## interstitial H atom near the interface of a Si₂N₂O layer on Si(001), d = 2.7 Å into Si from interface 1, N-bonded (1) for q = +1, Si-bonded (1) for q = -1
HISS results
remark: one site in one model; its depth differs with its charge; the same calculation in HSE06 missed its lab check
defect level (+1/-1) above E_V of silicon: 1.23 eV

## a Si vacancy with added H near the interface of SiO2 on Si(001) (model 2), 2.7 Å into the Si from interface 1
TASK results
remark: one site in one model; the same calculation in HSE06 missed its lab check
defect level (0/-1) above E_V of silicon: 0.41 eV

## an O vacancy near the interface of HfO2/SiO2 on Si(001), 4.6 Å into the amorphous HfO2 from interface 3, the second interface of SiO2 with HfO2, at a site bonded to 3 Hf
HSE06 results
remark: one site in one model; a metastable level; this method missed its lab check
defect level (+1/0) above E_V of silicon: 0.31 eV
depth of the (+1/0) transition level below the Si conduction band edge: 0.81 eV
E(+1/0) − E_V, with E_V of amorphous HfO₂: 3.54 eV
separation between the amorphous HfO₂ conduction-band edge and the +1/0 trap level, E_C − E_t: 2.01 eV
E(+1/0) − E_V, with E_V of amorphous SiO₂: 4.17 eV
separation between the amorphous SiO₂ conduction-band edge and the +1/0 trap level, E_C − E_t: 3.30 eV

## V_Si-3H complex near the Si₃N₄/Si(001) interface, distance from interface 1 into the Si: 1.2 Å
TASK results
remark: one site in one model; the same calculation in HSE06 missed its lab check
defect level (0/-1) above E_V of silicon: 0.65 eV